When Y2IrSi2 (100) (No. 127) (t_film = 12.9 Å) is calculated with HISS+SOC, the E_vac − EF is 3.45 eV.